Computed values

Ag8Cu8AuAl15S32 [P-4] | r²SCANh | crystallographic density Dx: 3.93 g/cm3
double perovskite La2MgZrO6 | r2SCAN | rigidity modulus: 77 GPa | Young's modulus E: 197 GPa